Relaxed structures from a DFT study of these cases:
- an O vacancy with added F near the interface of amorphous HfO2 on amorphous SiO2
- an O vacancy near the interface of amorphous HfO2 on amorphous SiO2

They can include metastable forms and reference structures, such as a clean host or a free molecule. Learned potentials proposed many of the starting structures, and made any amorphous part.

A periodic cell (Hf40O149Si35, charge +1, net moment 1 μB), relaxed in r2SCAN:
224
Lattice="11 0 0 0 11 0 0 0 24.3671" pbc="T T T"
O 7.085 3.696 0.116
Hf 8.001 7.377 0.138
Si 8.038 2.372 0.167
Hf 3.293 10.814 0.156
O 0.734 8.794 0.528
O 1.206 3.284 0.557
Hf 4.29 7.658 0.835
O 7.056 1.248 0.871
O 9.347 2.79 1.067
Hf 10.593 4.642 1.12
O 1.642 0.312 1.234
O 6.207 8.081 1.173
O 8.994 8.718 1.389
Hf 10.827 10.454 1.429
O 8.718 5.849 1.463
Hf 7.264 10.109 1.457
O 3.989 0.928 1.809
O 3.43 9.31 1.824
O 8.997 0.143 2.036
Hf 2.234 2.128 2.06
O 0.661 5.873 2.262
O 3.46 6.738 2.438
O 4.159 3.403 2.495
Hf 5.656 1.978 2.664
O 0.163 1.371 2.906
O 7.385 3.018 2.946
O 5.838 10.825 2.894
O 0.199 9.123 2.993
Hf 9.244 1.896 3.117
O 9.823 4.138 3.206
Hf 7.91 4.979 3.181
Hf 1.637 7.63 3.209
O 7.529 9.152 3.3
O 1.51 3.456 3.404
Hf 9.322 8.29 3.402
Hf 3.737 10.47 3.455
Hf 4.027 5.119 3.645
O 5.995 5.519 3.604
O 2.56 1.02 3.892
Hf 0.396 4.983 4.323
O 8.351 6.668 4.314
O 8.178 0.621 4.387
O 10.925 7.096 4.396
O 2.769 8.774 4.433
O 5.373 1.712 4.598
O 2.207 5.986 4.565
Hf 6.68 10.129 4.84
Hf 1.143 1.977 4.991
O 10.021 2.343 5.164
O 4.689 10.197 5.186
O 3.911 3.898 5.295
O 9.295 9.092 5.308
O 7.652 4.421 5.424
O 6.168 8.191 5.442
O 4.499 6.307 5.542
O 0.305 0.167 5.681
Hf 6.568 6.237 5.677
O 1.304 3.88 5.814
O 10.198 5.29 6.027
Hf 9.222 0.332 6.083
Hf 4.142 8.385 6.101
Hf 9.862 7.304 6.212
Hf 4.489 2.217 6.318
O 2.464 1.642 6.599
Hf 9.084 3.623 6.558
Hf 2.791 5.157 6.564
O 7.323 10.641 6.7
O 8.08 6.783 7.046
O 0.499 8.042 7.121
O 8.414 1.828 7.161
Hf 0.856 10.084 7.224
O 2.806 9.717 7.324
O 4.915 0.574 7.52
O 3.209 7.02 7.45
O 5.961 2.891 7.576
O 9.843 10.317 7.779
O 3.465 3.691 7.919
O 5.11 8.767 7.865
O 0.06 3.034 8.025
O 1.296 5.504 8.008
O 5.868 5.766 8.045
Hf 6.799 0.976 8.222
Hf 1.882 2.241 8.487
O 8.842 4.234 8.493
O 0.95 0.45 8.697
Hf 1.707 7.411 8.774
Hf 7.832 6.039 8.94
Hf 4.047 10.343 8.923
Hf 5.158 4.002 9.221
Hf 10.873 4.627 9.221
O 9.842 6.505 9.215
Hf 4.933 7.367 9.277
O 3.377 1.285 9.509
O 8.489 1.116 9.649
O 3.218 8.488 9.647
O 0.467 8.933 9.601
O 6.123 10.45 9.579
O 6.965 7.617 9.749
Hf 10.15 10.811 9.749
O 3.838 5.782 9.913
O 6.022 2.204 10.039
O 6.91 4.635 10.176
O 1.445 3.53 10.299
Hf 8.036 2.922 10.54
O 1.108 6.253 10.463
O 9.112 9.275 10.665
O 9.9 3.712 10.906
Hf 10.443 7.656 10.87
O 4.035 3.63 11.001
Hf 7.088 9.34 10.953
O 10.917 0.916 11.165
O 5.162 8.317 11.254
O 3.908 10.578 11.256
Hf 4.248 1.663 11.391
Hf 2.637 5.069 11.405
O 8.921 6.646 11.784
Hf 0.334 2.642 11.905
Si 4.197 9.272 12.156
O 7.346 10.854 12.155
O 7.928 2.413 12.403
O 2.497 1.908 12.479
O 0.382 7.705 12.592
O 5.49 1.575 12.906
O 2.946 8.605 12.945
Si 7.052 1.182 13.007
O 1.019 4.366 13.004
O 3.475 5.893 13.001
O 7.231 8.16 12.985
Si 8.362 6.983 13.236
O 5.183 9.703 13.407
O 1.66 10.692 13.65
Si 1.839 1.266 13.842
O 0.401 1.966 13.837
O 7.723 5.704 13.988
Si 0.032 7.471 14.138
Si 6.138 8.636 14.14
O 9.425 7.685 14.249
Si 2.184 9.294 14.2
Si 4.274 6.034 14.38
O 7.51 0.901 14.535
O 9.707 4.067 14.538
Si 0.314 4.48 14.5
O 5.325 7.288 14.467
O 5.038 4.613 14.617
O 0.404 6.062 14.797
O 0.953 8.544 14.923
O 2.826 1.427 15.136
Si 8.385 4.79 15.159
O 6.977 9.37 15.32
O 3.233 9.514 15.451
O 3.369 6.237 15.744
Si 7.553 10.856 15.732
O 1.014 3.789 15.808
O 7.208 3.845 15.799
Si 5.595 3.938 15.974
O 4.96 2.465 16.245
O 8.891 5.757 16.348
O 9.023 10.871 16.41
Si 3.558 1.772 16.512
O 0.17 1.417 16.796
O 6.566 0.407 16.89
Si 2.752 10.053 16.894
Si 0.911 2.837 17.109
O 4.985 4.778 17.241
Si 4.08 6.138 17.203
O 4.024 0.232 17.295
O 5.169 7.311 17.356
Si 9.857 0.748 17.489
O 2.485 2.477 17.488
Si 8.801 6.037 17.922
O 2.834 8.972 18.035
Si 5.617 10.852 18.021
O 9.011 1.987 18.15
O 7.638 7.126 18.194
O 0.106 3.512 18.361
O 3.037 6.38 18.431
O 10.151 6.728 18.45
O 6.006 9.352 18.4
Si 6.196 7.737 18.514
O 8.643 4.593 18.658
O 10.329 10.758 18.682
Si 9.58 3.301 18.951
Si 2.626 7.799 19.141
O 5.663 0.672 19.38
O 1.132 7.803 19.645
Si 10.608 7.359 19.858
O 5.856 7.225 20.009
Si 9.691 10.303 20.107
O 8.127 10.751 20.105
O 9.766 8.697 20.231
O 3.559 8.298 20.363
Si 6.806 0.575 20.548
O 9.539 3.038 20.561
O 7.126 2.11 20.836
O 10.463 6.248 21.032
Si 4.728 7.496 21.149
O 10.515 0.034 21.284
Si 8.29 2.922 21.601
O 4.024 6.137 21.642
O 6.161 10.835 21.815
O 7.689 4.364 22.001
O 5.4 8.381 22.338
O 0.857 1.922 22.59
Si 10.62 6.6 22.621
O 0.971 7.552 22.593
Si 0.25 0.401 22.676
O 2.522 4.118 22.727
O 5.136 4.142 22.837
Si 3.827 5.101 22.889
O 1.556 10.333 22.865
O 8.569 2.117 22.997
Si 6.104 9.717 22.965
O 9.342 7.428 23.095
Si 6.632 4.619 23.22
Si 1.906 2.812 23.471
Si 1.503 8.755 23.504
O 10.753 5.345 23.649
O 6.687 6.151 23.638
O 7.496 9.392 23.727
O 3.111 8.716 23.784
O 10.346 0.127 23.953
O 3.064 1.793 23.972
O 3.796 5.986 24.228
O 5.239 10.314 24.209

A periodic cell (Hf40O149Si35, charge +2), relaxed in HSE06:
224
Lattice="11 0 0 0 11 0 0 0 24.3671" pbc="T T T"
O 7.026 3.682 0.063
Si 7.975 2.36 0.169
Hf 8.009 7.309 0.194
Hf 3.29 10.815 0.159
O 1.248 3.21 0.543
O 0.67 8.803 0.452
O 7.007 1.236 0.883
Hf 4.261 7.655 0.863
O 9.3 2.776 1.043
O 1.603 0.314 1.134
Hf 10.592 4.599 1.131
O 6.184 8.01 1.216
O 8.962 8.677 1.438
Hf 10.8 10.432 1.38
O 8.731 5.769 1.466
Hf 7.247 10.065 1.507
O 3.935 0.925 1.81
O 3.372 9.286 1.848
O 8.975 0.121 2.013
Hf 2.152 2.07 2.111
O 0.66 5.825 2.279
O 4.16 3.397 2.542
O 3.452 6.717 2.451
Hf 5.626 1.967 2.683
O 0.147 1.327 2.846
O 7.371 2.994 2.945
O 5.796 10.806 2.902
O 0.213 9.104 2.95
Hf 9.24 1.869 3.109
O 9.829 4.09 3.209
Hf 7.923 4.938 3.219
Hf 1.647 7.613 3.233
O 1.468 3.398 3.443
Hf 9.338 8.316 3.447
O 7.533 9.181 3.353
Hf 3.709 10.439 3.479
O 6.02 5.525 3.619
Hf 4.054 5.117 3.672
O 2.511 0.968 3.911
Hf 0.405 4.964 4.327
O 8.357 6.681 4.304
O 8.194 0.616 4.396
O 10.937 7.094 4.403
O 2.774 8.747 4.455
O 5.374 1.685 4.624
O 2.219 5.959 4.573
Hf 6.65 10.173 4.867
Hf 1.153 1.965 5.06
O 10.04 2.322 5.17
O 4.659 10.194 5.208
O 3.932 3.903 5.322
O 9.345 9.092 5.347
O 7.683 4.431 5.413
O 6.172 8.224 5.468
O 4.531 6.313 5.557
O 0.321 0.166 5.749
Hf 6.602 6.279 5.651
O 1.319 3.881 5.836
O 10.213 5.285 6.016
Hf 9.234 0.328 6.104
Hf 4.152 8.385 6.136
Hf 9.892 7.293 6.231
Hf 4.51 2.23 6.352
O 2.49 1.657 6.63
Hf 9.104 3.622 6.568
Hf 2.799 5.157 6.581
O 7.329 10.668 6.709
O 8.099 6.782 7.052
O 0.51 8.035 7.148
O 8.438 1.834 7.183
Hf 0.845 10.075 7.302
O 3.208 7.022 7.447
O 2.801 9.713 7.377
O 4.94 0.585 7.547
O 5.982 2.902 7.609
O 9.834 10.341 7.82
O 3.489 3.699 7.941
O 5.119 8.766 7.9
O 0.075 3.049 8.039
O 1.312 5.512 8.04
O 5.883 5.787 8.119
Hf 6.821 0.997 8.249
Hf 1.896 2.263 8.514
O 8.875 4.28 8.472
O 0.941 0.485 8.74
Hf 1.746 7.418 8.794
Hf 4.068 10.347 8.942
Hf 7.851 6.047 8.954
Hf 5.18 4.031 9.244
Hf 10.876 4.641 9.236
O 9.854 6.52 9.263
Hf 4.974 7.386 9.335
O 3.382 1.282 9.526
O 0.497 8.955 9.588
O 6.156 10.466 9.602
O 8.488 1.14 9.697
O 3.256 8.491 9.685
O 7.005 7.629 9.806
Hf 10.156 10.857 9.782
O 3.859 5.8 9.925
O 6.026 2.219 10.076
O 6.952 4.631 10.202
O 1.45 3.55 10.307
O 1.133 6.286 10.497
Hf 8.022 2.914 10.637
O 9.145 9.306 10.691
O 9.898 3.7 10.916
Hf 10.483 7.694 10.889
O 4.045 3.651 11.015
Hf 7.129 9.377 10.973
O 10.902 0.919 11.234
O 5.207 8.35 11.304
O 3.957 10.599 11.277
Hf 4.263 1.683 11.39
Hf 2.658 5.093 11.422
Hf 0.352 2.656 11.908
O 9.019 6.661 11.859
Si 4.244 9.312 12.191
O 7.357 10.852 12.255
O 2.477 1.895 12.437
O 7.893 2.408 12.497
O 0.413 7.836 12.618
O 5.46 1.567 12.942
O 1.101 4.376 12.992
O 3.552 5.965 12.969
O 7.301 8.192 12.991
O 2.963 8.69 12.969
Si 7.012 1.178 13.093
Si 8.435 7.031 13.283
O 5.217 9.716 13.461
O 1.7 10.781 13.841
Si 1.88 1.369 13.866
O 0.434 2.05 13.866
O 7.77 5.788 14.063
Si 0.078 7.515 14.148
Si 6.218 8.664 14.142
Si 2.194 9.332 14.228
Si 4.339 6.095 14.347
O 9.48 7.74 14.308
O 9.724 4.083 14.384
Si 0.33 4.486 14.458
O 5.42 7.316 14.496
O 5.051 4.66 14.623
O 7.387 0.934 14.666
O 0.443 6.074 14.723
O 1.012 8.552 14.976
O 2.9 1.702 15.076
Si 8.461 4.787 15.132
O 7.078 9.377 15.324
O 3.299 9.506 15.468
O 3.407 6.383 15.678
O 0.908 3.843 15.846
O 7.245 3.928 15.813
Si 7.704 10.826 15.755
Si 5.635 4.039 15.993
O 9.268 10.91 16.215
O 5.054 2.561 16.332
O 9.148 5.585 16.358
Si 3.604 1.919 16.494
O 0.437 1.367 16.863
Si 3.221 9.996 16.935
Si 1.012 2.894 17.135
O 6.959 0.163 17.182
O 3.771 0.427 17.227
O 5.016 4.981 17.199
Si 4.056 6.292 17.151
Si 10.068 0.685 17.394
O 2.6 2.737 17.455
O 5.04 7.569 17.505
Si 8.81 5.792 17.904
O 7.342 6.413 18.017
O 2.576 9.145 18.049
O 9.209 1.855 18.138
O 2.91 6.483 18.292
O 0.228 3.438 18.456
O 9.904 6.777 18.535
O 6.959 8.902 18.546
Si 6.277 7.44 18.556
Si 6.902 10.464 18.59
O 10.373 10.598 18.578
O 8.76 4.387 18.676
Si 9.717 3.151 19.001
Si 2.519 7.846 19.089
O 5.781 0.177 19.511
O 1.033 7.788 19.612
Si 10.516 7.34 19.901
O 8.096 10.809 19.852
O 5.81 7.051 20.041
Si 9.76 10.284 20.034
O 3.553 8.298 20.237
O 9.712 8.712 20.298
O 9.569 2.904 20.603
Si 6.77 0.613 20.72
O 7.105 2.142 20.778
O 10.415 6.233 21.064
Si 4.666 7.489 21.11
O 10.407 0.115 21.221
Si 8.294 2.917 21.609
O 3.891 6.209 21.67
O 7.709 4.362 21.973
O 6.422 10.903 22.061
O 5.382 8.473 22.195
Si 0.214 0.39 22.636
O 0.84 1.899 22.564
O 0.981 7.497 22.583
O 2.526 4.096 22.74
O 5.133 4.203 22.728
Si 10.627 6.561 22.66
O 1.465 10.275 22.73
Si 3.799 5.117 22.885
O 8.483 2.079 22.986
Si 6.125 9.646 23.037
Si 6.622 4.633 23.173
O 9.365 7.385 23.163
Si 1.93 2.754 23.442
Si 1.471 8.749 23.455
O 6.699 6.161 23.585
O 10.771 5.293 23.658
O 3.106 1.697 23.796
O 3.074 8.737 23.777
O 7.492 9.278 23.784
O 10.302 0.109 23.897
O 3.818 5.98 24.235
O 5.231 10.207 24.259

A periodic cell (Hf40O149Si35, charge +1, net moment 1 μB), relaxed in HSE06:
224
Lattice="11 0 0 0 11 0 0 0 24.3671" pbc="T T T"
O 7.031 3.683 0.106
Si 7.979 2.361 0.183
Hf 8.015 7.351 0.152
Hf 3.305 10.795 0.187
O 0.76 8.79 0.539
O 1.197 3.272 0.564
O 7.011 1.246 0.913
Hf 4.303 7.638 0.867
O 9.303 2.787 1.054
Hf 10.583 4.627 1.131
O 6.222 8.037 1.192
O 1.655 0.292 1.251
O 8.99 8.703 1.399
Hf 10.832 10.45 1.419
O 8.719 5.825 1.481
Hf 7.254 10.082 1.475
O 3.993 0.911 1.835
O 3.442 9.301 1.84
O 8.99 0.134 1.998
Hf 2.24 2.116 2.063
O 0.657 5.853 2.272
O 4.154 3.393 2.517
O 3.453 6.722 2.452
Hf 5.647 1.963 2.685
O 0.144 1.344 2.889
O 5.83 10.805 2.916
O 7.375 3.011 2.962
O 0.196 9.115 2.982
Hf 9.233 1.876 3.102
O 9.821 4.113 3.203
Hf 7.912 4.96 3.213
Hf 1.631 7.62 3.216
O 7.527 9.144 3.305
O 1.49 3.428 3.407
Hf 9.324 8.29 3.404
Hf 3.727 10.46 3.473
O 6 5.512 3.627
Hf 4.031 5.112 3.667
O 2.544 1.009 3.893
Hf 0.397 4.97 4.313
O 8.353 6.671 4.322
O 8.178 0.601 4.371
O 10.924 7.091 4.385
O 2.763 8.76 4.437
O 5.351 1.693 4.614
O 2.203 5.97 4.569
Hf 6.669 10.116 4.845
Hf 1.13 1.961 4.991
O 10.013 2.322 5.158
O 4.679 10.175 5.197
O 3.901 3.896 5.31
O 9.297 9.088 5.304
O 7.67 4.428 5.427
O 6.159 8.184 5.455
O 4.499 6.297 5.552
O 0.296 0.16 5.696
Hf 6.569 6.238 5.683
O 1.292 3.87 5.812
O 10.201 5.288 6.01
Hf 9.212 0.333 6.077
Hf 4.133 8.371 6.113
Hf 9.855 7.295 6.194
Hf 4.469 2.211 6.329
O 2.448 1.641 6.602
Hf 9.106 3.616 6.564
Hf 2.768 5.148 6.57
O 7.314 10.653 6.691
O 8.086 6.783 7.053
O 0.476 8.031 7.121
O 8.402 1.833 7.153
Hf 0.83 10.073 7.243
O 3.175 7.014 7.43
O 2.781 9.696 7.35
O 4.905 0.567 7.526
O 5.941 2.887 7.579
O 9.821 10.317 7.771
O 3.451 3.684 7.924
O 5.093 8.745 7.881
O 0.04 3.05 8.019
O 1.282 5.507 8.036
O 5.864 5.774 8.063
Hf 6.787 0.98 8.219
Hf 1.858 2.246 8.485
O 8.841 4.252 8.48
O 0.909 0.467 8.69
Hf 1.706 7.416 8.772
Hf 7.829 6.036 8.938
Hf 4.041 10.33 8.924
Hf 5.149 4.008 9.218
Hf 10.853 4.631 9.241
O 9.816 6.49 9.3
Hf 4.939 7.366 9.317
O 3.347 1.266 9.502
O 8.465 1.12 9.644
O 0.465 8.942 9.573
O 6.118 10.444 9.575
O 3.225 8.472 9.662
Hf 10.124 10.819 9.738
O 6.968 7.598 9.799
O 3.843 5.774 9.907
O 6.001 2.204 10.034
O 6.91 4.626 10.173
O 1.425 3.536 10.287
O 1.118 6.285 10.497
Hf 8.012 2.914 10.56
O 9.108 9.27 10.652
O 9.883 3.68 10.896
Hf 10.476 7.691 10.909
O 4.021 3.629 10.991
Hf 7.095 9.357 10.956
O 10.883 0.895 11.167
O 5.17 8.332 11.288
O 3.909 10.576 11.256
Hf 4.223 1.663 11.37
Hf 2.63 5.066 11.405
Hf 0.323 2.613 11.898
O 9.067 6.656 11.946
O 7.369 10.881 12.149
Si 4.226 9.306 12.187
O 2.441 1.883 12.413
O 7.877 2.433 12.423
O 0.419 7.955 12.608
O 5.456 1.559 12.888
Si 7.018 1.187 13.009
O 1.055 4.352 12.971
O 3.502 5.93 12.964
O 7.315 8.214 12.979
O 3.007 8.692 13.057
Si 8.473 7.096 13.348
O 5.258 9.749 13.395
O 0.377 1.954 13.813
Si 1.872 1.395 13.877
O 1.878 10.808 13.981
Si 0.122 7.621 14.145
Si 6.198 8.663 14.11
O 7.769 5.907 14.178
O 9.672 4.145 14.314
Si 4.31 6.087 14.331
O 9.521 7.854 14.336
Si 0.273 4.554 14.417
O 5.373 7.326 14.417
Si 2.35 9.354 14.383
O 7.444 0.915 14.552
O 5.049 4.669 14.608
O 0.431 6.136 14.647
O 2.84 1.938 15.04
O 1.102 8.572 15.018
Si 8.443 4.806 15.155
O 7.043 9.357 15.304
O 3.485 9.471 15.576
O 3.413 6.369 15.685
Si 7.571 10.853 15.72
O 0.789 3.886 15.803
O 7.226 3.909 15.781
Si 5.619 4.05 15.987
O 4.95 2.631 16.375
O 9.169 5.507 16.413
O 9.04 10.929 16.387
Si 3.466 2.038 16.506
O 6.523 0.276 16.905
O 0.22 1.46 16.858
Si 0.846 2.959 17.117
Si 3.562 9.978 17.075
O 3.554 0.56 17.218
O 5.088 5.03 17.198
Si 4.089 6.309 17.151
Si 9.908 0.738 17.497
O 2.438 2.846 17.451
O 5.08 7.58 17.464
Si 8.855 5.847 17.943
O 7.503 6.702 17.995
O 2.647 9.173 18.075
Si 5.956 10.479 18.143
O 9.034 1.926 18.198
O 2.975 6.503 18.313
O 0.065 3.536 18.424
O 10.065 6.716 18.527
Si 6.307 7.568 18.541
O 6.724 9.138 18.53
O 10.326 10.699 18.663
O 8.63 4.485 18.773
Si 9.583 3.215 19.034
Si 2.595 7.887 19.095
O 5.755 0.378 19.43
O 1.13 7.79 19.663
Si 10.607 7.345 19.899
O 5.885 7.087 20.018
Si 9.77 10.291 20.134
O 3.639 8.312 20.254
O 9.783 8.687 20.274
O 8.239 10.797 20.274
Si 6.857 0.534 20.634
O 9.538 2.92 20.633
O 7.071 2.104 20.811
O 10.489 6.236 21.07
Si 4.738 7.477 21.111
O 10.693 10.996 21.247
Si 8.248 2.867 21.621
O 3.961 6.182 21.651
O 6.2 10.876 21.928
O 7.704 4.329 22.008
O 5.421 8.398 22.262
O 0.926 1.909 22.59
O 0.99 7.555 22.61
Si 0.339 0.386 22.67
Si 10.644 6.6 22.653
O 2.539 4.12 22.756
O 5.143 4.175 22.765
Si 3.831 5.118 22.884
O 1.642 10.325 22.904
O 8.473 2.051 23.015
Si 6.112 9.684 22.991
O 9.368 7.424 23.122
Si 6.631 4.616 23.2
Si 1.932 2.812 23.498
Si 1.539 8.74 23.527
O 6.715 6.144 23.608
O 10.774 5.349 23.676
O 7.495 9.345 23.748
O 3.139 8.679 23.811
O 10.404 0.107 23.918
O 3.079 1.805 24.042
O 3.844 5.972 24.239
O 5.245 10.245 24.247

A periodic cell (FHf40O149Si35, net moment 1 μB), relaxed in r2SCAN:
225
Lattice="11 0 0 0 11 0 0 0 24.3671" pbc="T T T"
O 7.057 3.69 0.098
Si 8.011 2.37 0.199
Hf 8.047 7.354 0.174
Hf 3.335 10.764 0.212
O 1.227 3.269 0.562
O 0.84 8.734 0.609
O 7.032 1.255 0.924
Hf 4.347 7.601 0.891
O 9.326 2.792 1.091
Hf 10.61 4.604 1.159
O 6.258 8.021 1.227
O 1.665 0.277 1.27
O 9.05 8.713 1.415
Hf 10.842 10.42 1.415
O 8.731 5.829 1.504
Hf 7.274 10.087 1.485
O 4.007 0.899 1.858
O 3.474 9.289 1.857
O 9.014 0.143 1.993
Hf 2.257 2.111 2.064
O 0.666 5.865 2.282
O 4.166 3.382 2.513
O 3.454 6.711 2.463
Hf 5.664 1.958 2.693
O 0.164 1.364 2.908
O 5.846 10.798 2.928
O 7.386 3.013 2.975
O 0.206 9.14 3.023
Hf 9.245 1.879 3.118
O 9.827 4.119 3.234
Hf 7.914 4.97 3.222
Hf 1.631 7.629 3.204
O 7.544 9.131 3.308
O 1.511 3.45 3.399
Hf 9.34 8.28 3.421
Hf 3.738 10.457 3.488
O 5.991 5.503 3.626
Hf 4.021 5.095 3.666
O 2.558 1.011 3.911
Hf 0.398 4.981 4.334
O 8.356 6.663 4.343
O 8.179 0.59 4.369
O 10.926 7.094 4.403
O 2.765 8.758 4.444
O 5.367 1.696 4.624
O 2.203 5.978 4.579
Hf 6.678 10.097 4.853
Hf 1.129 1.96 4.988
O 10.008 2.311 5.168
O 4.688 10.181 5.214
O 3.891 3.883 5.306
O 9.283 9.088 5.321
O 7.655 4.418 5.443
O 6.153 8.168 5.445
O 4.488 6.286 5.563
O 0.295 0.148 5.688
Hf 6.552 6.217 5.707
O 1.289 3.865 5.814
O 10.191 5.287 6.034
Hf 9.21 0.324 6.079
Hf 4.127 8.368 6.117
Hf 9.841 7.291 6.223
Hf 4.461 2.201 6.331
O 2.438 1.635 6.603
Hf 9.095 3.603 6.577
Hf 2.77 5.151 6.574
O 7.303 10.638 6.701
O 8.057 6.796 7.061
O 0.482 8.025 7.118
O 8.387 1.819 7.153
Hf 0.832 10.066 7.24
O 2.784 9.716 7.332
O 3.168 7.018 7.44
O 4.893 0.562 7.525
O 5.933 2.887 7.575
O 9.807 10.302 7.768
O 3.439 3.682 7.922
O 5.089 8.748 7.881
O 0.005 3.041 7.99
O 1.272 5.492 8.013
O 5.848 5.768 8.045
Hf 6.773 0.978 8.222
Hf 1.836 2.244 8.484
O 8.799 4.237 8.486
O 0.894 0.463 8.688
Hf 1.685 7.398 8.783
Hf 7.8 6.037 8.947
Hf 4.025 10.336 8.934
Hf 5.125 4.005 9.22
Hf 10.832 4.624 9.216
O 9.808 6.498 9.211
Hf 4.909 7.368 9.316
O 3.333 1.272 9.49
O 8.447 1.12 9.646
O 3.191 8.482 9.65
O 0.439 8.935 9.565
O 6.092 10.454 9.585
Hf 10.099 10.81 9.734
O 6.943 7.606 9.791
O 3.8 5.783 9.898
O 5.981 2.204 10.03
O 6.874 4.636 10.187
O 1.398 3.526 10.254
O 1.072 6.254 10.474
Hf 7.982 2.917 10.563
O 9.069 9.27 10.643
O 9.851 3.703 10.882
Hf 10.412 7.671 10.86
O 4.003 3.635 10.985
Hf 7.059 9.358 10.977
O 10.862 0.898 11.147
O 5.128 8.331 11.269
O 3.872 10.575 11.256
Hf 4.189 1.663 11.378
Hf 2.597 5.057 11.42
Hf 0.285 2.624 11.882
O 8.966 6.622 11.851
Si 4.18 9.294 12.19
O 7.351 10.886 12.16
O 2.4 1.93 12.368
O 7.857 2.435 12.428
O 0.37 7.878 12.538
O 5.432 1.564 12.883
O 1.032 4.365 12.939
O 7.256 8.198 12.939
Si 6.996 1.189 13.034
O 3.469 5.908 12.975
O 2.966 8.639 13.031
Si 8.389 7.044 13.277
O 5.217 9.748 13.391
Si 1.834 1.377 13.825
O 0.335 1.947 13.778
O 1.846 10.788 13.762
O 7.712 5.856 14.132
Si 0.05 7.595 14.083
Si 6.168 8.668 14.114
O 9.649 4.153 14.253
Si 4.303 6.067 14.341
O 9.448 7.794 14.253
Si 2.268 9.355 14.325
Si 0.247 4.561 14.392
O 5.358 7.314 14.376
O 7.412 0.921 14.574
O 5.048 4.64 14.577
O 0.416 6.14 14.634
O 0.955 8.627 14.911
O 2.792 1.908 14.988
Si 8.412 4.773 15.124
O 7.062 9.355 15.267
O 3.27 9.477 15.599
O 7.22 3.838 15.729
O 3.466 6.355 15.721
O 0.742 3.89 15.774
Si 7.558 10.85 15.75
Si 5.605 3.972 15.949
O 4.945 2.535 16.276
O 9.141 5.468 16.39
O 9.062 10.931 16.363
Si 3.443 1.984 16.466
O 0.228 1.476 16.833
Si 2.54 10.193 16.906
O 6.547 0.227 16.952
Si 0.875 2.969 17.088
O 3.409 0.552 17.198
O 5.099 4.916 17.186
Si 4.237 6.304 17.157
O 2.471 2.924 17.366
O 5.377 7.438 17.369
Si 9.952 0.695 17.486
Si 8.96 5.754 17.962
O 2.313 9.14 18.108
F 4.682 9.74 18.057
O 7.678 6.643 18.197
Si 6.094 10.397 18.232
O 9.103 1.844 18.282
O 3.167 6.574 18.338
O 0.133 3.51 18.434
O 10.247 6.547 18.512
O 7.026 9.111 18.53
Si 6.47 7.583 18.555
O 10.393 10.631 18.63
O 8.697 4.386 18.774
Si 9.675 3.15 19.071
Si 2.62 7.911 19.103
O 5.996 0.354 19.494
O 1.264 7.514 19.825
Si 10.705 7.212 19.905
O 5.904 7.168 20.018
Si 9.907 10.209 20.123
O 9.916 8.599 20.216
O 3.643 8.404 20.272
O 8.422 10.758 20.438
Si 7.038 0.536 20.699
O 9.694 2.92 20.688
O 7.236 2.118 20.834
O 10.457 6.16 21.119
Si 4.753 7.558 21.094
O 10.899 10.892 21.207
Si 8.389 2.886 21.657
O 3.995 6.254 21.682
O 7.829 4.35 22.037
O 6.336 10.962 22.024
O 5.457 8.47 22.257
O 0.989 1.869 22.606
Si 0.426 0.331 22.662
O 5.217 4.203 22.693
Si 10.652 6.573 22.678
O 1.018 7.506 22.659
O 2.604 4.112 22.759
Si 3.894 5.133 22.865
Si 6.163 9.722 23.013
O 1.729 10.282 22.972
O 8.579 2.064 23.059
Si 6.698 4.631 23.177
O 9.41 7.447 23.158
Si 1.985 2.804 23.502
O 6.763 6.161 23.6
Si 1.598 8.678 23.573
O 10.765 5.322 23.709
O 3.202 8.614 23.835
O 7.532 9.348 23.794
O 10.452 0.033 23.887
O 3.122 1.797 24.078
O 3.923 5.922 24.267
O 5.285 10.258 24.286
